Calculated properties

Crystal, Case, Theory, Remark, Result
melt-quenched amorphous InGaZnO4 (quench rate 3 K/ps), "Zn atom (bonded to 4 O; 3.64 Å from the defect) at interstitial H (charge -1; as a hydroxyl; nearest metals Ga at 2.4 Å, Ga at 2.4 Å, Zn at 2.5 Å, In at 3.1 Å and In at 3.2 Å)", LAK on r2SCAN geometries, "such values missed their lab check; a learned potential made the glass; metals trap two of the electrons, and in HSE06 such forms are almost never as stable as charge +1; includes a lasting rearrangement of the glass", QCC C_Q for Zn-67 21.3 MHz
amorphous indium-zinc oxide (1:3 In:Zn), "Zn atom (bonded to 4 O at 1.97 to 2.00 Å) (the lower in coupling of 2 such), sample 1, generated by quenching, no defect introduced", r²SCAN, "such values missed their lab check; a learned potential made the glass; the sign means little, as η is near 1", QCC C_Q for Zn-67 -14.9 MHz; EFG asymmetry parameter η 0.94